{"formula": "SrCa₃Cl₄Br₄", "sg": "Cm, monoclinic", "xc": "HSE", "remark": "doubtful: it includes the strain energy of another functional's geometry", "energy of mixing from SrClBr and CaClBr in the P21/m structure [meV/atom]": 3.688}